First-principles data

formula, space group, system, method, remark, result
dissociation of adsorbed CH₂OH into adsorbed HCHO and adsorbed H on the Si-terminated (021) surface of C49-TiSi₂ (indexed with a < c < b), -, -, harmonic transition-state theory on optB88-vdW//rev-vdW-DF2, the same calculation in rev-vdW-DF2 missed its lab check on barriers; the surface itself rearranges, log10 of the reverse reaction rate per site in s⁻¹ at unit coverages and 300 °C 3.1
"deposition of solid Mo from MoCl₅ vapor and 5/3 equiv of gaseous (CH₃)₃CNH₂ with 5/3 CH₃C(CH₂)CH₃, 5/6 N₂ and 5 HCl as gas-phase byproducts", -, -, r2SCAN+rVV10//rev-vdW-DF2, "this method missed its lab check, putting depositions too far uphill", electronic contribution to the reaction energy 3.72 eV; Gibbs free energy of reaction at 200 °C and 1 bar partial pressure of each gas -0.17 eV; Gibbs free energy of reaction at 300 °C and 1 bar partial pressure of each gas -0.84 eV; Gibbs free energy of reaction at 400 °C and 1 bar partial pressure of each gas -1.52 eV
isolated slab with 5 metal-atom layers built from bulk P21/c HfO₂ in the (111) orientation, -, 6 H₂O adsorbed on each surface per 49 Å² cell, LDA on r2SCAN+rVV10 geometries, the same calculation in r2SCAN+rVV10 missed its lab check, "E_surf (mean of both faces, relative to the crystal and free H2O at 0 K) -1.3 J m⁻²; energy of adsorption on the initially bare film, per H₂O (negative when energetically favoured) -1.473 eV"
CuAl2, I4/mcm, Cu vacancy, LAK + defect scattering theory, not checked against measurements, orientationally averaged specific residual resistivity (dilute limit) 2.38 μΩ cm per at.%
β-Si3N4(0001) with 6.0 NH2 and 6.0 NH per nm², -, "N atom (in CH5GaN; bonded to 2 H and Ga; accepting 2 H bonds from N, donating an H bond to N) of the adsorbed product of the step N-GaMe2* + NH3 → N-GaMe(NH2)* + CH4 (earlier: GaMe3 binds at N-H and loses Me as CH4), coverage 0.67 per nm²", HSE06 ΔSCF on r2SCAN+rVV10 geometries, not checked against measurements; the product may have lower forms, N 1s BE shift from N with 3 bonded H neighbors in NH₃ vapor -4.29 eV
an isolated pair of neutral Ne and V atoms, -, "lowest electronic state found, relative to the separate atoms", scalar-relativistic ωB97M-V, not checked against measurements, potential energy of interaction with the atoms 0.125 Å apart 11305.1 eV; potential energy of interaction with the atoms 0.15 Å apart 8221.3 eV; potential energy of interaction with the atoms 0.2 Å apart 4708.2 eV; potential energy of interaction with the atoms 0.25 Å apart 2932.6 eV; potential energy of interaction with the atoms 0.3 Å apart 1963.8 eV; potential energy of interaction with the atoms 0.35 Å apart 1390.0 eV
ScAlGe (scandium aluminum germanide), "Cmcm, No. 63", "crystal structure from r2SCAN, cell edges a, c, b in order of increasing length", HSE06 + Boltzmann transport with a constant mean free path, the same calculation in r2SCAN missed its lab check; a component's sign depends on the scattering that is assumed, "normal Hall coefficient at 295 K (low field along a, negative for n-type conduction) 2.43 ×10⁻¹⁰ m³/C; low-field Hall coefficient R0 for H ∥ b at T = 295 K -0.321 ×10⁻¹⁰ m³/C; ordinary weak-field Hall coefficient at 295 K with the field along the c axis (negative for electron-like carriers) 8.52 ×10⁻¹⁰ m³/C; orientation-averaged normal Hall coefficient at 295 K (low field, negative for n-type conduction) 3.55 ×10⁻¹⁰ m³/C"
isolated neutral Ga–Bi atom pair, -, lowest unrestricted SCF solution located, scalar-relativistic MP2, unlike r2SCAN's, net number of unpaired electrons at 2.2 Å 0.00
amorphous phase of InGaZnO₄ (3 K/ps quench), -, "Zn atom (bonded to 4 O at 1.91 to 2.03 Å), defect-free quenched configuration #7", LAK on r2SCAN geometries, such values missed their lab check; a learned potential made the glass, ⁶⁷Zn NMR quadrupolar coupling parameter C_Q 17.2 MHz
gaseous AlMe2(iPr), -, name: isopropyldimethylaluminium, B2GP-PLYP-D3(BJ)//ωB97X-D3(BJ), not checked against measurements; the ion is at best metastable, EA_ad 0.01 eV; negative-ion vertical detachment energy 0.71 eV
vacuum-separated Hf₀.₅Zr₀.₅O₂ (011) slab containing 8 cation planes and constructed from the non-centrosymmetric orthorhombic structure (space group Pca2_1), -, "c is the polar axis, cation planes alternate between Hf and Zr, top and bottom surfaces each have 1 O replaced by 1 × 2 F per cell (37 Å²), face names follow the as-cut polarization", r2SCAN+rVV10, "not checked against measurements; the film left that phase as it relaxed, and what it became depends on the search", mean Bader charge of the cations in cation layer 7 from the face the polarization points toward 2.68 e; mean Bader charge of the cations in cation layer 8 from the face the polarization points toward 2.65 e
gas-phase dissociative ionization e⁻ + GeMe3Br → GeMe3⁺ + Br + 2 e⁻, -, -, PBE0-D3(BJ)//ωB97X-D3(BJ), not checked against measurements, thermochemical threshold at 0 K 10.13 eV
"amorphous MoO₃ slab with a surface OH density of 4.1 per nm², modeling the native oxide on molybdenum", -, "reaction O-H* + Ru(acac)2(CO)2 → O-Ru(acac)(CO)2* + Hacac (Ru(acac)2(CO)2 = bis(acetylacetonato)dicarbonylruthenium), slab cell with a surface area of 1.46 nm²", rev-vdW-DF2//r2SCAN+rVV10, "r2SCAN+rVV10 missed its lab check on barriers; from a constrained structure, not a true saddle; one patch of a glass that a learned potential made", barrier height measured from the adsorbed state 0.80 eV; saddle-point energy relative to the isolated reactants -0.25 eV
gas-phase reaction Al(iPr-amd)(CH3)2 → Al(CH3)3 + CH3CH(CH3)NCNCH(CH3)CH3, -, "iPr-amd: N,N'-diisopropylacetamidinate", ωB97M-V//PBE0-D3(BJ), "this method missed its lab check on main-group barriers; the saddle lies below the separated products; a bond opens before this saddle, over an unknown barrier", enthalpy of activation at 298 K for a single step 252.6 kJ mol⁻¹
gas-phase reaction NbBr3 → NbBr2 + Br, -, -, PBE0-D3(BJ), not checked against measurements, bond-breaking enthalpy at 298 K 354.6 kJ mol⁻¹; entropy change of the reaction at 298 K and 1 bar 119 J/(mol K)
the gas-phase dissociation Rh(MeCp)(CO)2 → Rh(CO)2 + MeCp, -, -, r2SCAN-D4//ωB97X-D3(BJ), not checked against measurements, 0 K bond dissociation energy 3.67 eV
tetragonal BaTiO3, P4mm, interstitial Al, DD-RSH-CAM, the perfect host is probably unstable at 0 K; a lower state may be missing; this method missed its lab check on levels, "E_ZPL (hole capture, initial charge +2) 4.05 eV; lattice relaxation energy for hole capture by the +2 charge state 1.32 eV; mean energy of the phonons coupled to hole capture by a centre of charge +2 88 meV; lower bound on the Huang–Rhys factor S for hole capture in charge state +2 15.0; classical energy barrier for hole capture by multiphonon emission at charge +2 1.42 eV; vertical emission energy for radiative hole capture by the +2 state 2.73 eV"
"hydroxylated α-cristobalite SiO₂(101) (single silanols, 4.9 OH/nm²)", -, "C atom (in CHNO; bonded to O and N, and to O of the surface) of reacted HNCO (turned into CH2NO2 (with OH from the slab, on Si)), adsorbed at a surface density of 0.61 × 10¹⁴ per cm²", HSE06 ΔSCF on r2SCAN+rVV10 geometries, not checked against measurements; other products may be lower, C 1s binding energy shift relative to C bonded to O and N in gas-phase HNCO -0.28 eV
tantalum disilicide, "P6₂22, No. 180", off-center F on the Ta site, RPBE, not checked against measurements, "E_f − E_f,min for F sites, Ta-rich limit bounded by zero native defect formation energy 3.28 eV; E_f − E_f,min for F sites, Si-rich limit bounded by zero native defect formation energy 0.00 eV; formation energy relative to the most stable F site, at the midpoint of the chemical potential range 0.47 eV"
amorphous In-Ga-Zn oxide (In:Ga:Zn = 2:1:3), -, "O atom (bonded to 2 In and 2 Zn; 3.91 Å from the defect) at interstitial H (charge -1; as a hydroxyl; nearest metals Zn at 2.4 Å, Ga at 2.5 Å, In at 2.7 Å, In at 2.7 Å and In at 2.7 Å)", r²SCAN, "not checked against measurements; a learned potential made the glass; metals trap two of the electrons, and in HSE06 such forms are almost never as stable as charge +1; includes a lasting rearrangement of the glass; without the cell's charged background, about 0.2 eV higher per unit of positive charge; with the core hole its sign may differ", "initial-state O 1s core-level shift (CLS) from the mean O binding energy in the defect-free film 0.43 eV; ΔEB(O 1s, initial state) with respect to the same site in the defect-free cell 0.12 eV"
bilayer-stepped 4H-SiC(0001):H surface, -, "reaction NH2(g) + H* → NH3(g) (abstraction by a radical) at a surface C atom at a step's edge, lateral cell area of 2.62 nm²", transition-state theory on HSE06-D3(BJ)//r2SCAN+rVV10, r2SCAN+rVV10 missed its lab check on barriers, log10 of the reaction rate per free site in s⁻¹ from the gas at 1 Torr and 1100 °C 3.2; log10 of the reaction rate per free site in s⁻¹ from the gas at 1 Torr and 1350 °C 3.4; log10 of the reaction rate per free site in s⁻¹ from the gas at 1 Torr and 1600 °C 3.6
the gas-phase reaction B(nPr)Cl2 → BCl2 + nPr, -, -, r2SCAN-D4//PBE0-D3(BJ), not checked against measurements, bond-breaking enthalpy at 298 K 394.3 kJ mol⁻¹
HfF₄(100), -, "reaction Hf(CH3COO)* + F* + CH3COOH(g) → Hf(CH3COO)2* + HF(g) at a top Hf atom (originally bonded to 6 F), A = 1.52 nm² per surface cell", RPBE//r2SCAN+rVV10, not checked against measurements, reaction energy of the ligand's uptake 0.44 eV
gaseous V(NEtMe)3, -, name: tris(ethylmethylamido)vanadium, B2GP-PLYP-D3(BJ)//ωB97X-D3(BJ), not checked against measurements, first vertical ionization energy 6.76 eV; EA_ad 0.54 eV; negative-ion vertical detachment energy 1.02 eV
"Si(100)-2×1 surface saturated with H–Si–Si–OH dimers, all oriented the same way within a row", -, "surface Si atom (bonded to O and 2 Si, and to S of the adsorbate; 1.4 Å below the adsorbate-free surface's top heavy atom) beside adsorbed atomic S, adsorbed at a surface density of 0.85 × 10¹⁴ per cm²", r2SCAN on r2SCAN+rVV10 geometries, a bond of the surface opens, "Bader effective charge of silicon in the ground state 1.41 e; QTAIM charge of Si in the presence of the core hole, including the hole's charge 0.37 e"
amorphous indium gallium zinc oxide with an atomic ratio of In:Ga:Zn = 5:1:3, -, "O atom (neighbours Zn at 1.91 Å (which has 4 O), In at 2.07 Å (5 O), In at 2.18 Å (6 O); 2.35 Å from the defect) at an O vacancy holding one H (charge +1; as H on metal; the missing O was bonded to 2 In, 1 Ga and 1 Zn; nearest metals In at 2.0 Å, In at 2.2 Å, Zn at 2.5 Å, Ga at 2.8 Å and Zn at 3.6 Å)", r²SCAN, such values missed their lab check; a learned potential made the glass; the structure isn't a minimum in HSE06, ¹⁷O C_Q 3.28 MHz; asymmetry parameter of the nuclear quadrupole interaction 0.84
gaseous Si(SH)4⁻, -, "doublet, anion of: tetrakis(sulfanyl)silane", ωB97X-D3(BJ), -, length of the shortest bond between central Si and ligand S 2.188 Å; longest Si–S distance from the central atom to a ligand 2.325 Å; smallest sulfur–silicon–sulfur angle 89 °; θ_max(S–Si–S) 165 °
isolated neutral Sc–Ba atom pair, -, "most stable electronic state found, E = 0 for the dissociated atoms", scalar-relativistic ωB97M-V, not checked against measurements, potential energy of interaction with the atoms 0.6 Å apart 1069.4 eV; potential energy of interaction with the atoms 0.7 Å apart 636.8 eV; potential energy of interaction with the atoms 0.8 Å apart 407.1 eV; potential energy of interaction with the atoms 0.9 Å apart 272.6 eV; potential energy of interaction with the atoms 1 Å apart 184.6 eV; potential energy of interaction with the atoms 1.1 Å apart 123.7 eV
AbA BcB CbC BcB polytype of 4-layer WSe₂, -, "sites labeled bottom to top, uppercase for anions and lowercase for cations", LDA, not checked against measurements, "difference in mean electrostatic potential at the atomic sites (layer 2 minus layer 1, counted from the bottom) -50.6 mV; difference in mean electrostatic potential at the atomic sites (layer 3 minus layer 2, counted from the bottom) -1.3 mV; difference in mean electrostatic potential at the atomic sites (layer 4 minus layer 3, counted from the bottom) -13.2 mV"
Rh(cyclo[C(CH₂)CHCHCHCH])(chd)* → Rh(chd)* + cyclo[C(CH₂)CHCHCHCH]* on Rh(111), -, "chd: 1,3-cyclohexadiene", rev-vdW-DF2, "this method missed its lab check; no saddle, as the path falls straight to the products", energy of the highest point on the proposed path relative to the adsorbed reactant 0.21 eV
the gas-phase dissociative electron attachment e⁻ + InMe2(SiMe3) → InMe2⁻ + SiMe3, -, -, PBE0-D3(BJ)//ωB97X-D3(BJ), not checked against measurements, thermochemical threshold at 0 K 1.39 eV
"V_O defect in amorphous In-Ga-Zn oxide, In/Ga/Zn = 3/1/1", -, "168-atom supercell, sample 3", r²SCAN, a learned potential made the glass; not checked against measurements, "minimax barrier for long-range diffusion starting at the lowest-energy site, charge state +2 1.32 eV"